| formula | space group | system | theory | remark | result |
|---|---|---|---|---|---|
| Mo_3 on monolayer h-BN | - | lowest-energy isomer identified, without surface reaction | rev-vdW-DF2 | the same calculation in r2SCAN+rVV10 missed its lab check | energy per atom to break the cluster up completely into isolated adatoms on the surface 2.56 eV; detachment energy of one atom to an isolated adatom 3.28 eV; energy per atom relative to the bulk metal 3.94 eV; mean adsorption energy per atom relative to free atoms (positive = exothermic) 2.81 eV |
| polar orthorhombic (Pca21) ZrO2 with Lu on 3.12% of the cation sites and Ta on 3.12% of the cation sites | - | zero stress, single Zr30LuTaO64 SQS, single domain, axis 1 ∥ long axis, axis 3 ∥ P (fluorite reference) | r2SCAN meta-GGA | not checked against measurements | elastic tensor component C44 86 GPa; elastic tensor component C55 83 GPa; elastic tensor component C66 120 GPa |
| sapphire (Al2O3) | - | substitutional carbon impurity at the oxygen site next to a hydrogen interstitial, charge +1, C1 symmetry, local vibrational mode: the 3rd highest of 3, a bend or wag of H across its bond to C | r2SCAN meta-GGA | - | change in harmonic wavenumber when the defect's carbon-12 atom is replaced by carbon-13 -2.1 1/cm; ¹⁶O → ¹⁸O isotope shift of the harmonic frequency for an O atom 1.71 Å from the defect C atom -2.6 1/cm |
| gas-phase reaction SeCl(OMe) → SeCl + OMe | - | - | PBE0-D3(BJ) | - | d_reactant(Se-O), leaving ligand 1.763 Å; overall Wiberg-Mayer bond order between the leaving ligand and the rest of the complex 0.93; relaxed force constant of the cleaved bond, before cleavage 376 N/m; total Bader charge of the departing ligand in the reactant complex -0.45 e; vertical electronic dissociation energy (unrelaxed fragments) 248 kJ mol⁻¹ |
| 2×1-reconstructed Si(001) with rebonded SB steps, otherwise H-terminated | - | reaction Br* + H* → HBr(g) (recombinative desorption) at two neighbouring rebonded atoms at a step's foot (Si-Br and Si-H), cell cross-section 4.73 nm² parallel to the surface | rev-vdW-DF2//r2SCAN+rVV10 | not checked against measurements | energy change of reaction, final state = separated products 3.18 eV; energy of reaction to the adsorbed products (desorption not included) 2.79 eV; desorption energy E_des (gaseous product) 0.39 eV |
| C2H6 adsorbed on θ-TaN(0001), with a full layer of NH in the places of the next N | - | coverage 1.12 per nm², intact | r2SCAN+rVV10 | an idealized termination | adsorbate net charge from Bader analysis -0.01 e; ΔΦ 0.01 eV |
| amorphous In-Zn oxide (In:Zn = 5:1) | - | H atom (of a hydroxyl; nearest O at 0.995 and 1.74 Å; its O has In at 2.20 Å (which has 6 O), In at 2.23 Å (6 O), In at 2.29 Å (6 O)) at interstitial H (charge +1; as a hydroxyl; nearest metals In at 2.6 Å, In at 2.7 Å, In at 2.7 Å, In at 2.8 Å and In at 3.0 Å) | r2SCAN meta-GGA | such values missed their lab check, which had only other elements; a learned potential made the glass | ²H quadrupole coupling C_Q (eQV_zz/h) 0.205 MHz; quadrupole asymmetry parameter η 0.04 |
| amorphous indium-gallium oxide (2:1 In:Ga) | - | O atom (bonded to 3 In and 1 Ga; to 2 In and 1 Ga without the defect; 3.65 Å from the defect) at an O vacancy holding two H (charge 0; as two H on metals; the missing O was bonded to 4 In; nearest metals In at 2.1 Å, In at 2.2 Å, In at 2.6 Å, In at 2.6 Å and In at 3.5 Å) | r2SCAN meta-GGA | not checked against measurements; a learned potential made the glass; with the core hole its sign may differ | initial-state O 1s core-level binding energy shift relative to the O average in the defect-free film -0.30 eV; defect-induced initial-state shift in the O 1s binding energy of the same atom 0.28 eV |
| amorphous indium-zinc oxide (1:3 In:Zn) | - | Zn atom (neighbours O at 1.98, 1.98 and 2.06 Å; H at 1.64 Å; nearest metal Zn at 2.88 Å; 1.64 Å from the defect) at an O vacancy holding two H (charge 0; as two H on metals; the missing O was bonded to 1 In and 3 Zn; nearest metals Zn at 2.1 Å, Zn at 2.1 Å, Zn at 2.3 Å, In at 2.3 Å and Zn at 3.2 Å) | HSE06 on r2SCAN geometries | such values missed their lab check; a learned potential made the glass | QCC C_Q for Zn-67 20.0 MHz; quadrupole asymmetry parameter η 0.60 |
| V_N near the Si3N4/Al0.25Ga0.75N interface on the polar faces of Al0.25Ga0.75N | - | Si3N4/Al0.25Ga0.75N interface #2 (N-polar, (000-1)), 1.8 Å on the amorphous Si3N4 side, bonded to 3 Si | HSE06 hybrid DFT | one site in one model | net magnetic moment (spin only) in charge state +1 0.00 μB; nearest Si–Si spacing across the vacancy for q = +1 2.53 Å |
| beta-Si3N4 | P63/m | P on Si's site next to interstitial H, charge +1, spin 1/2, about C1 symmetry, nucleus: Si with 4 N at 1.73 to 1.74 Å, 2.66 Å from the atom with the most spin | HSE06 hybrid DFT | this charge is never the stable one; the isotropic part lacks core polarization | ²⁹Si principal hyperfine coupling constant (smallest in magnitude) -2.15 MHz; middle principal silicon-29 HFC value by magnitude -2.31 MHz; ²⁹Si A-tensor eigenvalue of greatest magnitude -3.73 MHz |
| Si–N bond scission by NH4⁺/HF2⁻ in water for the Si(OH)3-NH2 cluster model of silicon nitride | - | extra explicit H2O: 3, etchant: 1 mol/L, preassociated, mechanism: associative | r2SCAN-D4/SMD//B3LYP-D4 | this method missed its lab check; the change with temperature is unreliable; ωB97M-V's Si-N barriers are far below those from measured etch rates | log10 k (Eyring, per bond, k in s⁻¹, 80 °C, 1 M preassociated etchant) 9.9 |